Simulation summary

Task: estimate the PET-OMat-S+D3(BJ) (machine-learned potential) result for HfSe2I2 (C2/m, #12) (remark: without LO-TO splitting).
Answer: highest-frequency Γ mode without LO–TO splitting 302 cm-1

Q: What does HSE06 hybrid DFT give for ScRh2Ni (P4/mmm) (remark: without LO-TO splitting)?
A: The highest-frequency Γ mode without LO–TO splitting is 260 cm-1.

Q: What does MACE-MPA-0 (machine-learned potential) give for TiCu2Ag (P4mm, #99) (remark: without LO-TO splitting)?
A: The highest-frequency Γ mode without LO–TO splitting is 214 cm-1.

Q: What does DFT (PBEsol) give for Rh4Ga3Ge (P4/mmm) (remark: without LO-TO splitting)?
A: The highest-frequency Γ mode without LO–TO splitting is 240 cm-1.

Q: What does r²SCAN+D3(BJ) give for ordered W0.25Mo0.75Se1.75Te0.25 (P3m1, #156) (at 4.5 GPa) (remark: without LO-TO splitting)?
A: The highest-frequency Γ mode without LO–TO splitting is 364 cm-1.

Q: What does DFT (PBEsol) give for Ge2AlTaO6 (Pmm2) (remark: without LO-TO splitting)?
A: The highest-frequency Γ mode without LO–TO splitting is 755 cm-1.

Task: estimate the DFT (PBEsol) result for Be3N2 (P6_3/mmc, #194) (remark: without LO-TO splitting).
Answer: highest-frequency Γ mode without LO–TO splitting 1108 cm-1

Q: What does PET-OMAD-S (machine-learned potential) give for LaTlS2 (R3m, #160) (remark: without LO-TO splitting)?
A: The highest-frequency Γ mode without LO–TO splitting is 226 cm-1.

Q: What does rVV10 give for V2CdCl6 (C2/m) (remark: not the ground state; without LO-TO splitting)?
A: The highest-frequency Γ mode without LO–TO splitting is 273 cm-1.

Task: estimate the SevenNet-l3i5 (machine-learned potential) result for GaPV2O8 (C2/m) (on the lattice of AlGaV2O8) (remark: without LO-TO splitting).
Answer: highest-frequency Γ mode without LO–TO splitting 826 cm-1

Task: estimate the r2SCAN meta-GGA result for Ca2FeO3 (P-3m1, #164) (remark: without LO-TO splitting).
Answer: highest-frequency Γ mode without LO–TO splitting 518 cm-1

Q: What does MACE-MPA-0 (machine-learned potential) give for L12 Fe3Pt (-3% biaxial strain in the (111) plane) (remark: without LO-TO splitting)?
A: The highest-frequency Γ mode without LO–TO splitting is 247 cm-1.